## monoclinic Ag1 Bi2 F1 O3 (P2_1/m), point defect Ca_Ag, 1-in-4 replacement
HSE06 results
calculated largest energy gap near the Fermi level: 2.439 eV
calculated occupied-unoccupied gap: 0.000 eV

## triclinic Cl3 N3 Ti1 (P-1), point defect Te_Cl (site 2 of 3), 1-in-12 replacement
rVV10 results
remark: doubtful
calculated largest energy gap near the Fermi level: 0.479 eV

## tetragonal barium metatitanate (P4mm), point defect Ca_Ba, 1-in-8 replacement
r²SCAN+rVV10 results
calculated largest energy gap near the Fermi level: 2.272 eV
calculated occupied-unoccupied gap: 2.272 eV
observed: undoped BaTiO3 (perovskite, P4mm): band gap 3.3 eV (approximate)

## monoclinic Ba6 S1 Se3 Te2 (C2/m), neutral point defect Ba_i, 36-site supercell
PBEsol results
calculated largest energy gap near the Fermi level: 1.483 eV
calculated occupied-unoccupied gap: 0.000 eV